Calculated properties

According to revTPSS, Ta3V3N10 [Amm2] (remark: doubtful: it includes the strain energy of another functional's geometry) has an energy of mixing from Ta3N5 and V3N5 in the Cmcm structure of 32.10 meV/atom. According to r²SCAN, a Si dopant on a Mo site in MoAs2 [C2/m] (1-in-12 replacement) has a substitution energy of 2.9 eV. At the r²SCAN level, a neutral Al monovacancy in PdNi3Ga3Al [R3] (supercell size: 32 atoms, reference: pure elements) shows a defect formation energy of 2.9 eV. At the BLYP level, GaPbIO6 [P312] (remark: doubtful: it includes the strain energy of another functional's geometry) shows an energy of formation of -0.6 eV per atom.